DFT results

[r2SCAN meta-GGA] Sc2Cu2Ga (P4/mbm, #127), uniaxially strained by +1.2% along [110]: ⟨ε_⊥⟩ = -0.397 %
[DFT (PBEsol)] PtZn8 (I4/mmm, #139), +2% (001) biaxial strain: D(E) averaged from about 0.2 eV below to about 0.2 eV above E_F = 0.265 states/eV per atom, ⟨σ_∥⟩ (tension positive) = 2.269 GPa
[vdW-DF-cx] TaS2 (Fmm2): D(E) averaged from about 0.2 eV below to about 0.2 eV above E_F = 0.779 states/eV per atom, Fermi-surface average of v_F = 2.649 10⁵ m/s
[BEEF-vdW] V2Ir (Fd-3m, #227), at the lattice parameters of Cr2Ir: D(E) averaged from about 0.2 eV below to about 0.2 eV above E_F = 0.477 states/eV per atom
[r2SCAN+rVV10] InSbSe2Te (P3m1, #156): computed minimum direct band gap = 0.612 eV
[DFT (PBEsol)] Mn4P3 (C2/m, #12), pressure: 9 GPa (remark: doubtful: the cells may be in different spin or electronic states, so their differences needn't come from the stated change): D(E) averaged from about 0.4 eV below to about 0.4 eV above E_F = 0.854 states/eV per atom, electron spin polarization in an energy window around E_F = 9.99 %, maximum spin magnetic moment on a single atom = 1.699 Bohr magnetons
[HISS] La4GeSi3 (Pmm2, #25), -1.5% (001) biaxial strain: D(E) averaged from about 0.2 eV below to about 0.2 eV above E_F = 0.670 states/eV per atom, total energy per atom referenced to zero strain = 6.457 meV/atom, ⟨σ_∥⟩ (tension positive) = -2.668 GPa
[r2SCAN meta-GGA] MgGa2Te4 (I422, #97), pressure: 6 GPa: change in cell volume = -12.88 %
[Stillinger-Weber (force field)] Hg6Se4TeS (C222, #21): lowest zone-center optical phonon frequency (negative if imaginary) = 51.67 cm⁻¹
[rev-vdW-DF2] AsFCl2 (Cm, #8), pressure: 4 GPa: directionally averaged hole effective mass (harmonic mean) = 1.239 m0
[DFT (PBEsol)] Al4SiGeS10 (P1): average volume per atom = 24 A^3/atom
[r2SCAN+D3(BJ)] C10H4N2S2 (P-1, #2), +1% (010) biaxial strain: directionally averaged hole effective mass (harmonic mean) = 1.814 m0, total energy per atom referenced to zero strain = 0.128 meV/atom, ⟨σ_∥⟩ (tension positive) = 0.189 GPa